Calculated properties

At the HSE06 on r2SCAN geometries level, an O atom (bonded to 1 In, 1 Ga and 1 Zn; 3.54 Å from the defect) at an O vacancy holding one H (charge -1; as H on metal; the missing O was bonded to 2 Ga and 2 Zn; nearest metals Ga at 1.8 Å, Zn at 2.5 Å, Ga at 2.9 Å, In at 3.3 Å and Zn at 3.5 Å) in InGaZnO4 (amorphous, low density, 5.24 g/cm³) (remark: such values missed their lab check; a learned potential made the glass; it may ionize in a larger cell; metals trap two of the electrons, and in HSE06 such forms are almost never as stable as charge +1; includes a lasting rearrangement of the glass) shows a ¹⁷O quadrupolar coupling constant C_Q of 4.63 MHz.